LC-ωPBE-D3(BJ)/SMD//B3LYP-D4 predicts that Si–H bond cleavage in the silicon cluster model Si(SiH₃)₃-H by HF₂⁻ in aqueous solution (no explicit water beyond the model, etchant concentration 1 mol·L⁻¹, associative mechanism) (remark: this method missed its lab check; the change with temperature is unreliable; with so few waters the barrier may be far off) has a log10 of the Eyring rate constant per bond (s⁻¹) at 80 °C and 1 M etchant of -1.4. ωB97M-V/C-PCM//B3LYP-D4 predicts that aqueous Si-Si hydrolysis in SiGe modeled as the SiF₃-Si(SiH₃)(GeH₃)₂ cluster (model with 3 extra explicit waters, reacting associatively in pure water) (remark: this method missed its lab check; the change with temperature is unreliable) has a base-10 logarithm of the per-bond Eyring rate (s⁻¹) in neat water at 80 °C of -1.2 and a base-10 logarithm of the per-bond Eyring rate (s⁻¹) in neat water at 160 °C of -0.2. PBE0-D3(BJ)/SMD//B3LYP-D4 gives the aqueous cleavage of the Ge-O bond of Ge(GeH3)3-OGeH3 (a cluster model of germanium's native oxide) by HF with H3O⁺ (1 M pre-complexed etchant, +3 explicit H2O, associative route) (remark: this method missed its lab check; the change with temperature is unreliable) a log10 of the pseudo-first-order Eyring rate constant per bond in s⁻¹ at 80 °C and 1 mol/L preassociated etchant of 8.3. DLPNO-CCSD(T)/CBS//B3LYP-D4 plus ωB97M-V/SMD solvation predicts that the aqueous oxidation of the Ga-P bond of Ga(OH)2(H2O)-PH2 (a cluster model of GaP) by H2O2 (no further explicit waters, etchant at 1 mol/L, multistep oxidation) (remark: this method missed its lab check; the change with temperature is unreliable; B3LYP-D4 and ωB97M-V disagree, so the saddle may be misplaced; the metal has fewer neighbors than in many solids, so may react far more easily than its film; the metal may hold too few waters; ωB97M-V's barriers on metals are below measured ones) has a log10 of the Eyring rate constant per bond (s⁻¹) at 80 °C and 1 M etchant of -2.4. LC-ωPBE-D3(BJ)/SMD//B3LYP-D4 gives Ge–Ge bond scission by HF₂⁻ in water for the germanium model cluster Ge(GeH₃)(OH)₂–GeH₃ (no explicit water beyond the model, etchant concentration 1 mol·L⁻¹, associative mechanism) (remark: this method missed its lab check; the change with temperature is unreliable; with so few waters the barrier may be far off; ωB97M-V's barriers for Ge and SiGe are far above those from measured etch rates) a log10 of the Eyring rate constant per bond (s⁻¹) at 80 °C and 1 M etchant of -6.0. PBE0-D3(BJ)/SMD//B3LYP-D4 gives the aqueous cleavage of the Ta-O bond of TaO(OH)2-OTaO(OH)2 (a cluster model of Ta2O5) by HF (6 further explicit waters, etchant at 1 mol/L, a path on which the metal first binds the new group) (remark: this method missed its lab check; the change with temperature is unreliable; the metal has fewer neighbors than in many solids, so may react far more easily than its film; the metal may hold too few waters; ωB97M-V's barriers on metals are below measured ones; forms with a further bridge, which can be much lower, were left out) a log10 of the Eyring rate constant per bond (s⁻¹) at 80 °C and 1 M etchant of 4.4. ωB97M-V/SMD//B3LYP-D4 gives the aqueous cleavage of the Sn-O bond of Sn(OH)3-OIn(OH)2(H2O) (a cluster model of an oxide of In, Ga, Zn or Sn, such as IGZO or ITO) by HF with H3O⁺ (extra explicit H2O: 3, etchant: 1 mol/L, preassociated, pathway: metal binds incoming ligand first) (remark: this method missed its lab check; the metal has fewer neighbors than in many solids, so may react far more easily than its film; the metal may hold too few waters; ωB97M-V's barriers on metals are below measured ones; forms with a further bridge, which can be much lower, were left out) a log10 of the pseudo-first-order Eyring rate constant per bond in s⁻¹ at 25 °C and 1 mol/L preassociated etchant of 3.9. r2SCAN-D4/SMD//B3LYP-D4 gives the aqueous oxidation of the Si-C bond of Si(OH)F2-CH2SiH3 (a cluster model of SiC or SiCO) by H2O2 (3 further explicit waters, etchant at 1 mol/L, multistep oxidation) (remark: this method missed its lab check; the change with temperature is unreliable) a log10 of the Eyring rate constant per bond (s⁻¹) at 80 °C and 1 M etchant of -0.5. ωB97M-V/C-PCM//B3LYP-D4 predicts that the aqueous cleavage of the Si-O bond of Si(NH2)3-OSiH3 (a cluster model of silicon oxynitride) by two HF (3 further explicit waters, etchant at 1 mol/L, its parts already together, associative path) (remark: this method missed its lab check; the change with temperature is unreliable; probably overstates the barrier, as another protonated group would leave first) has a log10 of the pseudo-first-order Eyring rate constant per bond in s⁻¹ at 80 °C and 1 mol/L preassociated etchant of 2.5. r2SCAN-D4/SMD//B3LYP-D4 predicts that the Si-H cleavage reaction between F⁻(aq) and the Si(SiH₃)(SnH₃)(OH)-H cluster model of SiGeSn (explicit solvation by 3 further H2O, 1 mol dm⁻³ etchant, by an associative mechanism) (remark: this method missed its lab check; the change with temperature is unreliable) has a log10 of the Eyring rate constant per bond (s⁻¹) at 80 °C and 1 M etchant of 1.7. ωB97M-V/C-PCM//B3LYP-D4 predicts that the aqueous cleavage of the Ti-N bond of TiF3-NHTi(OH)3 (a cluster model of the oxidised surface of a nitride of Ti) by OH⁻ (3 further explicit waters, etchant at 1 mol/L, hydrolysis) (remark: this method missed its lab check; the change with temperature is unreliable; rough, as its top isn't a saddle; the metal has fewer neighbors than in many solids, so may react far more easily than its film; the metal may hold too few waters; ωB97M-V's barriers on metals are below measured ones; forms with a further bridge, which can be much lower, were left out) has a log10 of the Eyring rate constant per bond (s⁻¹) at 80 °C and 1 M etchant of 9.1. LC-ωPBE-D3(BJ)/SMD//B3LYP-D4 gives Si(OH)₃–Ge(SiH₃)₃ + H2O (aqueous Si–Ge cleavage, SiGe cluster model) (model with 3 extra explicit waters, reacting associatively in pure water) (remark: this method missed its lab check; the change with temperature is unreliable; ωB97M-V's barriers for Ge and SiGe are far above those from measured etch rates) a base-10 logarithm of the per-bond Eyring rate (s⁻¹) in neat water at 80 °C of 1.1 and a base-10 logarithm of the per-bond Eyring rate (s⁻¹) in neat water at 160 °C of 1.5. DLPNO-CCSD(T)/CBS//B3LYP-D4 plus ωB97M-V/SMD solvation predicts that the aqueous cleavage of the Si-O bond of Si(CH3)2-O in the ring Si(CH3)2O(SiH2O) (a cluster model of a low-k organosilicate) by acid hydrolysis with H3O⁺ (explicit solvation by 3 further H2O, 1 mol dm⁻³ etchant, by an associative mechanism) (remark: this method missed its lab check; the change with temperature is unreliable; probably too high, as the hydronium must stay beside the bond) has a log10 of the Eyring rate constant per bond (s⁻¹) at 80 °C and 1 M etchant of 3.4 and a log10 of the Eyring rate constant per bond (s⁻¹) at 160 °C and 1 M etchant of 3.4. r2SCAN-D4/SMD//B3LYP-D4 gives the aqueous cleavage of the Si-Si bond of Si(OH)3-SiH2BH3⁻ (a cluster model of boron-doped silicon) by water (model with 3 extra explicit waters, reacting associatively in pure water) (remark: this method missed its lab check; the change with temperature is unreliable) a base-10 logarithm of the per-bond Eyring rate (s⁻¹) in neat water at 80 °C of -10.3 and a base-10 logarithm of the per-bond Eyring rate (s⁻¹) in neat water at 160 °C of -7.8. PBE0-D3(BJ)/SMD//B3LYP-D4 predicts that the F⁻-induced scission of the Y–O bond of Y(OH)₂(H₂O)-OSi(OH)₃ (a model cluster for Y silicate) in water (3 extra explicit H2O, [etchant] = 1 M, incoming ligand coordinates to the metal first) (remark: this method missed its lab check; the change with temperature is unreliable; the metal has fewer neighbors than in many solids, so may react far more easily than its film; the metal may hold too few waters; ωB97M-V's barriers on metals are below measured ones; forms with a further bridge, which can be much lower, were left out) has a log10 of the Eyring rate constant per bond (s⁻¹) at 80 °C and 1 M etchant of 7.8. LC-ωPBE-D3(BJ)/SMD//B3LYP-D4 gives Sn silicate Sn-O scission by OH⁻ (SnF₃-OSi(OH)₃ cluster, aqueous phase) (3 additional explicit water molecules, 1 M etchant, hydrolysis) (remark: this method missed its lab check; the change with temperature is unreliable; the metal has fewer neighbors than in many solids, so may react far more easily than its film; the metal may hold too few waters; ωB97M-V's barriers on metals are below measured ones; forms with a further bridge, which can be much lower, were left out) a log10 of the Eyring rate constant per bond (s⁻¹) at 80 °C and 1 M etchant of 4.9.